First-principles data

crystal, symmetry, case, theory, remark, result
beta-Ga₂O₃, "C2/m, #12", Feᵢ, DD-RSH-CAM, a lower state may be missing; less sure for a partly filled d or f shell; an unsure finite-size correction; the carriers may be the host's own; a charge may not be stable; the host's gap may be too wide; this method missed its lab check, ε(+5/+4) − Ev 0.59 eV; Ec − ε(+5/+4) 5.16 eV
aqueous-phase scission of the germanium–silicon bond in GeH₃-SiH₃ (a molecular model for SiGe) by the OH⁻ ion, -, "extra explicit H2O: 3, etchant: 1 mol/L, pathway: direct, no adduct", DLPNO-CCSD(T)/CBS//B3LYP-D4 plus ωB97M-V/SMD solvation, this method missed its lab check; the change with temperature is unreliable; ωB97M-V's barriers for Ge and SiGe are far above those from measured etch rates, log10 of the Eyring rate constant per bond (s⁻¹) at 80 °C and 1 M etchant -6.6
gas-phase reaction Mg(EtCp)2 → Mg(EtCp) + EtCp, -, -, CCSD(T)//PBE0-D3(BJ), not checked against measurements, bond dissociation energy at 298 K (as an enthalpy) 336.7 kJ/mol
CH₃CH₂CH₂CH* dissociation to CH₃CH₂CH₂C* + H* on the Al₃Sc(111) surface exposing both Al and Sc, -, -, rev-vdW-DF2, -, "C-H bond length in the transition state (breaking bond) 1.71 Å; transition-state imaginary-mode wavenumber with immobile slab atoms, sign dropped 1001 1/cm; net Bader charge of the adsorbate at the transition state -1.95 e; zero-point energy correction to the forward activation energy -0.17 eV"
monoclinic (P21/c) HfO2 with Y on 6.25% of the cation sites and compensating vacancies on 1.56% of the O sites, -, "clamped to the polar phase's (001) plane at +2% biaxial strain, in its own lowest orientation, one quasi-random Hf30Y2O63 cell", DFT-LDA, not checked against measurements, shortest lattice parameter of the pseudocubic cell 5.092 Å; bpc (apc ≤ bpc ≤ cpc) 5.092 Å; longest cell edge in the pseudocubic setting 5.298 Å
alpha-quartz O₂Si, "P3₂21, #154", "Fᵢ, charge -1, C1 symmetry, atom: the defect's F, with 1 Si as neighbours", r2SCAN meta-GGA, -, Einstein wavenumber ν̃_E in the stiffest direction with the remaining atoms held fixed 535 1/cm; Einstein wavenumber along the intermediate principal axis (all other atoms fixed) 353 1/cm; single-atom vibrational frequency in the softest direction with all other atoms frozen 287 1/cm
beta-N₄Si₃, -, "P_{Si}–C_{N} center, charge +1, spin 1/2, on the N site with 3 Si at a mean 1.73 Å, about Cs symmetry, nucleus: N with 1 P at 1.66 Å and 2 Si at 1.78 Å, 2.77 Å from the atom with the most spin, mean of 2 alike", HSE06 hybrid DFT, -, ¹⁴N HFC principal value Aii (lowest in magnitude) 2.24 MHz; ¹⁴N HFC principal value Aii (second largest in magnitude) 2.33 MHz; principal ¹⁴N hyperfine coupling constant of largest magnitude 6.12 MHz; core-polarization contribution to the ¹⁴N isotropic hyperfine coupling constant -0.99 MHz
h-BN, P63/mmc, "vanadium (V, which isn't a vacancy) on B's site, with the pure elements as reservoirs", r2SCAN+rVV10 with HSE06 band edges, not converged with the cell's size; not checked against measurements, defect formation enthalpy with the Fermi energy at midgap 3.99 eV; equilibrium charge state for a mid-gap Fermi level 0.00 e
amorphous InGaZnO4, -, "Ga atom (bonded to 4 O; 3.55 Å from the defect) at interstitial H (charge -1; as H on metal; nearest metals Zn at 1.7 Å, In at 1.9 Å, Zn at 2.4 Å, In at 3.1 Å and Ga at 3.5 Å)", r2SCAN meta-GGA, "not checked against measurements; a learned potential made the glass; usually not the lowest form at this charge; without the cell's charged background, about 0.2 eV higher per unit of positive charge; with the core hole its sign may differ", "initial-state Ga 1s core-level shift (CLS) from the mean Ga binding energy in the defect-free film 0.02 eV; ΔEB(Ga 1s, initial state) with respect to the same site in the defect-free cell -0.15 eV"
4H-SiC (P63mc) with Sn on 6.25% of the C sites (3.0×10²¹ cm⁻³), -, "periodic array of neutral dopants, site beside 4 Si (hexagonal), at the undoped r2SCAN lattice, a competing form, moved to the site beside 4 Si (quasi-cubic), site symmetry 3m", r2SCAN meta-GGA, not checked against measurements, energy above the ground-state defect configuration with 3m site symmetry 0.16 eV; ⟨dNN⟩ around Sn 2.333 Å; minimum nearest-neighbour distance of Sn 2.289 Å; maximum nearest-neighbour distance of Sn 2.347 Å; displacement of the Sn atom from its ideal lattice site 0.01 Å
second transition state in the aqueous cleavage of the Si-N bond of SiF3-NHSiH3 (a cluster model of silicon nitride) by water (helped by F⁻), -, "3 further explicit waters, etchant at 1 mol/L, associative path; at this point: Si-O forms", ωB97M-V/SMD//B3LYP-D4, -, "Si-N WBO (bond to leaving group) 0.73; IAO partial charge of the central Si 1.97 e; IAO charge on the leaving N -1.20 e; WBI(Si–O, forming) 0.12"
O in hcp Ru at the symmetric tilt grain boundary with boundary plane (20-21) and rotation axis [1-210], -, solute coverage of one atom per 0.72 nm², r2SCAN meta-GGA, only its sign was checked against measurements; the host has moments that may be an artifact, "solute-induced change in the work of separation per solute atom in the Rice-Wang model, lowest-energy site on either fracture surface (negative = embrittling) -2.98 eV; segregation-induced change in ideal work of fracture per unit area, solute at its most stable site on either fracture surface -0.67 J/m2"
extra H atom at an interstitial site near the amorphous HfO₂/amorphous InGaZn₄O₇ interface, -, "1.1 Å from interface 1 in a-InGaZn₄O₇, bonded to 1 O for q = +1 and to 1 Hf + 1 Zn for q = -1, EF at the VBM of a-InGaZn₄O₇, relative to H₂ molecules", HISS, one site in one model; not checked against measurements, ΔHf (q = +1) -3.59 eV; ΔHf (q = -1) 4.11 eV
bare Mo(110), -, "surface Mo atom (bonded to 10 Mo, and to C of the adsorbate; level with the adsorbate-free surface's top heavy atom; one of 3 alike) beside the adsorbed product of the step AlMe3 → AlMe2* + Me*, coverage 0.89 per nm²", r2SCAN+rVV10, the product may have lower forms, min. Mo-Mo bond distance 2.63 Å; d_max(Mo–Mo) 3.20 Å; interatomic distance of the Mo-C bond (substrate to adsorbate) 2.43 Å
Hf–N bond breaking by OH⁻(aq) in the Hf(OH)₃-NHHf(OH)₃ cluster model of an oxidized Hf nitride surface, -, "hydrolytic pathway, 1 M etchant, 3 added explicit waters", LC-ωPBE-D3(BJ)/SMD//B3LYP-D4, "this method missed its lab check; the change with temperature is unreliable; the metal has fewer neighbors than in many solids, so may react far more easily than its film; the metal may hold too few waters; ωB97M-V's barriers on metals are below measured ones; forms with a further bridge, which can be much lower, were left out", log10 of the Eyring rate constant per bond (s⁻¹) at 80 °C and 1 M etchant 5.8
wurtzite GaN, "P6₃mc, #186", "V_{Ga}–Si_{Ga} center, charge 0, spin 1, about C1 symmetry, nucleus: N with 3 Ga at 1.91 to 1.93 Å, 3.6 Å from the atom with the most spin", HSE06 hybrid DFT, the ground state is unsure, p contribution to the site's PAW-sphere spin magnetisation 0.539 electrons